Computed values

1. a-In2O3, O atom (bonded to 3 In; 2.84 Å from the defect) at interstitial H (charge -1; as H on metal; nearest metals In at 1.8 Å, In at 2.0 Å, In at 3.1 Å, In at 3.2 Å and In at 3.2 Å): r²SCAN (remark: not checked against measurements; a learned potential made the glass; usually not the lowest form at this charge; without the cell's charged background, about 0.2 eV higher per unit of positive charge; with the core hole its sign may differ) O 1s XPS binding energy shift (initial-state approximation) referenced to the mean of all O sites in the defect-free film -0.14 eV, initial-state chemical shift of the O 1s XPS binding energy from the same atom's defect-free value -0.06 eV
2. loss of one F atom from adsorbed PtF4 to the Pt(111) surface, leaving PtF3* and F*: r²SCAN+rVV10//rev-vdW-DF2 (remark: this method puts whole depositions too far uphill) reaction energy for separately adsorbed reactants and products 0.02 eV
3. 4H-SiC (P6_3mc), vanadium incorporated on the silicon sublattice complexed with scandium incorporated on the silicon sublattice, 4H polytype, charge +1, spin 1/2, on the quasi-cubic site of Si and the quasi-cubic site of Si, about C1 symmetry, nucleus: V with 4 C at 1.83 to 1.93 Å, part of the defect, 5.13 Å from the atom with the most spin: HSE (remark: not checked against measurements) C_Q(⁵¹V) 3.82 MHz, asymmetry parameter η 0.36
4. titanium boride TiB2 (P6/mmm), germanium interstitial migration: PBEsol on r²SCAN geometries (remark: not checked against measurements) barrier to migration parallel to the (001) plane 3.65 eV, E_m (3D), upper bound 3.85 eV, true interstitial energy above the ground-state configuration on a host lattice site 2.91 eV, diffusion barrier between interstitial sites, excluding paths that rest on a host atom's site 0.74 eV
5. zinc-blende GaP, arsenic incorporated on the gallium sublattice (As_Ga), spin magnetic moments of 0 and 1 μB in charge states +2 and +1, respectively: HSE (remark: the same atoms are lower as another defect) charge-state transition level (2+/1+) referenced to the VBM 0.80 eV, charge-state transition level (2+/1+) under the CBM 1.46 eV
6. LaAlO3 (amorphous), reaction Al-O + H2 → Al-H + H-O of one molecule with one Al-O bond, at a representative 1.78 Å Al–O bond, with the attacked Al coordinated by 4 O, and the leaving O by 2 Al and 1 La at 114° and 122° to that bond: r²SCAN+rVV10 (remark: barely checked against measurements; a learned potential made the glass; other bonds change too; probably about 0.2 eV too low, to judge by coupled cluster on molecules; the search is unsure in glasses with a metal; includes the molecule's move from another atom, where it may react more easily) activation energy relative to the molecule's lowest-energy state next to the bond 2.01 eV
7. bare monoclinic HfO2(-111), C atom (bonded to 3 H and N; C-N 1.46 Å) of intact adsorbed Zr(NMe2)4, coverage 0.76 per nm²: r²SCAN on r²SCAN+rVV10 geometries ground-state Bader charge of C 0.31 e, Bader charge on C in the core-hole state, including the charge of the hole -0.79 e, Bader electron gain ΔN of the adsorbate in response to core ionization (overestimates the transferred charge) 0.16
8. Si2Cl6 on iPr-dad-precovered Ni/Si-terminated NiSi(111) (0.6 iPr-dad/nm²), 1.54 nm² cell, iPr-dad: 1,4-diisopropyl-1,4-diazabutadiene: optB88-vdW//rev-vdW-DF2 (remark: the same calculation in rev-vdW-DF2 missed its lab check on clean surfaces) E_ad (negative = bound) -0.88 eV
9. wurtzite-phase Al0.67Sc0.33N(0001) layer between two platinum (111) contacts held at the same potential, film 8 cation layers thick, zigzag-chain ordering of the rarer cation, fcc Pt coherently strained to the film, abrupt monodomain model, top electrode's interface-facing metal layer fully substituted by Ru, P pointing toward the bottom interface: r²SCAN+rVV10 (remark: not checked against measurements) mean out-of-plane polar shift between the cation and anion sublattices in the bulk 0.50 angstrom
10. reaction Ru(CH3C(O)CHC(CH2)O)(acac)* → Ru(acac)* + CH3C(O)CHC(CH2)O* on Al/Ru-terminated RuAl(110), acac: acetylacetonate: RPBE//rev-vdW-DF2 (remark: this method puts whole depositions too far uphill) reaction energy for separately adsorbed reactants and products -0.41 eV
11. hexagonal La2O3 (P-3m1), N on O's site next to Sr on La's site, charge +3, spin 1/2, on the O site with 4 La at a mean 2.39 Å, about C1 symmetry, nucleus: O with 3 La at 2.36 to 2.40 Å and 1 Sr at 2.42 Å, 3.18 Å from the atom with the most spin: r²SCAN on HSE06 geometries nuclear quadrupole coupling constant of ¹⁷O 0.67 MHz, Voronoi spin population of the atom 0.006 electrons
12. loss of one H atom from adsorbed CH3OH to the Rh(100) surface, leaving CH2OH* and H*: RPBE//rev-vdW-DF2 (remark: not checked against measurements) reaction energy for separately adsorbed reactants and products 0.04 eV
13. m-ZrO2, copper incorporated on the zirconium sublattice (Cu_Zr), spin magnetic moments of 0 and 1 μB in charge states -1 and -2, respectively: HISS (remark: the spin is unsure; such values missed their lab check) full width at half maximum of the emission band at 0 K for electron capture at charge -1 0.63 eV
14. amorphous In-Ga oxide (In:Ga = 1:2), Ga atom (bonded to 4 O; 2.94 Å from the defect) at interstitial H (charge -1; as H on metal; nearest metals In at 1.8 Å, In at 2.0 Å, Ga at 2.7 Å, Ga at 2.9 Å and Ga at 3.0 Å): HSE06 on r²SCAN geometries (remark: such values missed their lab check; a learned potential made the glass; usually not the lowest form at this charge) ⁷¹Ga QCC (C_Q) 16.3 MHz
15. iridium silicide IrSi (Pnma), hafnium diffusion by exchange with a vacancy, Ir-site species + V_Ir pair, cell setting with b < a < c: RPBE on r²SCAN geometries (remark: not checked against measurements) solute–vacancy binding energy (positive = attractive) 0.33 eV
16. zb ZnO with 8.33% anion substitution by S, Zn48O44S4 periodic cell, no epitaxial constraint, relaxed lattice: HSE06 on r²SCAN+rVV10 geometries (remark: not checked against measurements) energy difference from the wurtzite phase, E − E_wurtzite 23.8 meV per formula unit
17. AlCl3* on Al3Ta(110) (Al-terminated) with 8.6 Cl per nm² pre-adsorbed, surface cell area 1.4 nm²: rev-vdW-DF2 (remark: this method missed its lab check on clean surfaces; the surface itself rearranges; the layer rearranges into a higher form than its reference, and a lower one may exist; an adsorbed state may be short-lived; the layer has a lower arrangement that the search missed; may include a further rebuilding of the surface) E_ad (negative = bound) 0.01 eV, ΔΔE_ads vs. clean surface (positive = weaker binding) 2.32 eV
18. amorphous Ga-Zn oxide (Ga:Zn = 1:1), O atom (bonded to 1 Ga and 3 Zn; 2.78 Å from the defect) at an O vacancy (charge +2; the missing O was bonded to 2 Ga and 2 Zn; nearest metals Ga at 1.9 Å, Zn at 2.2 Å, Zn at 2.3 Å, Ga at 3.3 Å and Zn at 3.6 Å): r²SCAN (remark: such values missed their lab check; a learned potential made the glass; includes a lasting rearrangement of the glass) C_Q(¹⁷O) -4.58 MHz, electric field gradient asymmetry parameter 0.85
19. As substituting for Si at the coincidence interface of tetragonal MoSi2(110) with N-terminated TiN(111), 1 solute per 0.71 nm², 4:9 surface unit cell match, twist angle 0.1°, TiN strain 0.9% and 0.6%: GGA-PBEsol (remark: not checked against measurements; an idealized interface, with no sites tried inside the TiN) lowest segregation energy, referenced to a substitutional site in bulk MoSi2 (negative values favour segregation) -0.84 eV
20. F-terminated Si(100)-(2×1) (one F per dimer atom), C atom (bonded to 3 H and C; one of 2 alike) of intact adsorbed AlMe2(OiPr), θ = 0.85 nm⁻²: PBEsol ΔSCF on r²SCAN+rVV10 geometries (remark: not checked against measurements; at best metastable, as a reacted form is lower) ΔE_B(C 1s) vs. C bonded to 3 H and C in AlMe2(OiPr)(g) 0.44 eV
21. fluorinated β-Ga2O3(010), θ(F) = 11.6 nm⁻², ligand transfer F* + PCl3 → Cl* + PFCl2, which hands Cl to a top Ga atom (originally bonded to 3 F and 2 O), 1.37 nm² surface cell: HSE06-D3(BJ)//r²SCAN+rVV10 (remark: not checked against measurements; the surface is metastable, as it has a lower form) pre-reaction adsorption energy, negative for a bound state -0.82 eV, ΔE (separated reactants → separated products) -0.61 eV, reaction energy with products still adsorbed, relative to the separated reactants -1.15 eV, product desorption energy 0.53 eV, energy of reaction from isolated reactants to desorbed products, with the surface in its most stable structure found -0.76 eV
22. c-BAs, tungsten at an interstitial site (W_i), BTE-RTA at 300 K, neutral defect density of 1e20 cm^-3: HSE06 (partly with r²SCAN force constants) + T-matrix and Boltzmann transport (remark: the same calculation in r2SCAN missed its lab check; from a small supercell, whose images affect the defect strongly) phonon frequency f_50 at 50% of the accumulated κ_ph 1.1 THz, phonon mean free path at 50% cumulative thermal conductivity 1700 nm
23. reaction Ni(Me-amd)2(g) → Ni(s) + 2 C2H4(g) + 4 HCN(g) + 3 H2(g), Me-amd: N,N'-dimethylacetamidinate: ωB97M(2) with measured sublimation enthalpies (remark: the same calculation in ωB97M-V missed its lab check) reaction enthalpy ΔH at T = 298 K 5.93 eV
24. the reaction Al(CH3)2* + CuI* → Al(CH3)2I* + Cu* on Al/Cu-terminated θ-CuAl2(101): harmonic transition-state theory on optB88-vdW//rev-vdW-DF2 (remark: the same calculation in rev-vdW-DF2 missed its lab check on barriers; an adsorbate has partly split) log₁₀(k_−1/s⁻¹), reverse step, per site with θ = 1 for each reacting adsorbate, T = 300 °C 10.8
25. the gas-phase oxygen transfer PtCl2(CO)2 + N2O → PtOCl2(CO)2 + N2: CCSD(T)//ωB97X-D3(BJ) (remark: the same calculation in ωB97M-V missed its lab check on activation energies; a lower saddle may exist; strong spin-orbit coupling is left out; a far lower saddle may exist; its basis overbinds saddles with such heavy atoms, so the barrier is probably too low) ΔH‡(298 K) relative to separated reactants on the triplet surface 325.9 kJ/mol
26. β-Si3N4, germanium–carbon defect pair (Ge_Si–C_Si), charge -1, spin 1/2, about C1 symmetry, nucleus: Ge with 4 N at 1.81 to 1.88 Å, part of the defect, 3.02 Å from the atom with the most spin: PBEsol on HSE06 geometries germanium-73 quadrupole coupling constant (QCC) 14.5 MHz, Voronoi spin population of the atom 0.053 electrons
27. anatase TiO2(001) with 7.0 HBr per nm² adsorbed on the clean surface, 1.28 nm² surface cell: r²SCAN+rVV10 (remark: a rebuilt layer, which a real surface needn't reach; from a provisional projection; the starting surface has a lower form) mean ICOHP of the intact Ti–O back bonds before modification, for surface Ti bonded to 1 Br of the added atoms -4.40 eV, back-bond strength as mean ICOHP after modification, intact Ti–O bonds of surface Ti bonded to 1 added Br -4.67 eV
28. a-GaZnO (Ga:Zn = 1:2), O atom (bonded to 1 Ga and 2 Zn; 3.75 Å from the defect) at an O vacancy holding one H (charge +1; as H on metal; the missing O was bonded to 1 Ga and 2 Zn; nearest metals Ga at 1.8 Å, Zn at 1.9 Å, Zn at 2.6 Å, Zn at 3.4 Å and Ga at 3.4 Å): HSE06 on r²SCAN geometries (remark: such values missed their lab check; a learned potential made the glass) C_Q(¹⁷O) 5.03 MHz
29. gaseous Mo(EtCp)2H, name: bis(ethylcyclopentadienyl)hydridomolybdenum: G0W0@ωB97X-D3(BJ)//ωB97X-D3(BJ) (remark: not checked against measurements) electron binding energy of occupied level 13, numbered downward from the highest with degenerate levels taken together 13.6 eV, electron binding energy of occupied level 14, numbered downward from the highest with degenerate levels taken together 13.7 eV, electron binding energy of occupied level 15, numbered downward from the highest with degenerate levels taken together 14.4 eV, electron binding energy of occupied level 16, numbered downward from the highest with degenerate levels taken together 15.3 eV, electron binding energy of occupied level 17, numbered downward from the highest with degenerate levels taken together 16.6 eV, electron binding energy of occupied level 18, numbered downward from the highest with degenerate levels taken together 17.4 eV
30. elementary step Ir(CH2CHCH2)(CO)3* → Ir(CH2CCH2)(CO)3* + H* on NH-covered Ir(111) with 5.6 preadsorbed NH per nm², surface cell area 1.61 nm²: harmonic transition-state theory on RPBE//rev-vdW-DF2 (remark: a bond is so stretched that an adsorbate may be little more than its pieces; a ligand is bound by another atom than usual; the layer rearranges into a higher form than its reference, and a lower one may exist; an adsorbed state may be short-lived; the layer has a lower arrangement that the search missed; the search may have missed a lower arrangement of the layer; may be too fast, as any rise to the separated fragments isn't counted) base-10 logarithm of the forward reaction rate constant in s⁻¹ at 200 °C 9.2, base-10 logarithm of the forward reaction rate constant in s⁻¹ at 300 °C 9.9, base-10 logarithm of the forward reaction rate constant in s⁻¹ at 400 °C 10.4
31. zinc-blende BN, lead incorporated on the boron sublattice (Pb_B), using elemental reference phases for the atomic chemical potentials: rev-vdW-DF2 with HSE06 band edges (remark: not converged with the cell's size; not checked against measurements) ΔH_f (E_F = E_VBM + E_g/2) 14.61 eV, thermodynamically stable charge state at E_F = E_VBM + E_g/2 1 e
32. hydroxylated (101) surface of α-cristobalite SiO2, 4.9 OH nm⁻², all single silanols, reaction O-Cr(C5H5)* + H2O → O-Cr(OH)* + CpH (co-reactant's ligand exchange; following O-H* + CrCp2 → O-Cr(C5H5)* + CpH; the grafted Cr is bonded to one O and one OH of the surface), 1.63 nm² surface cell: r²SCAN+rVV10 difference in zero-point energy between the transition state and the adsorbed state -0.16 eV, ZPE contribution to the saddle-point energy relative to the separated reactants -0.03 eV, zero-point energy correction to the adsorption energy before reaction 0.13 eV, change in the reaction energy on including ZPE, for separated reactants going to separated products 0.02 eV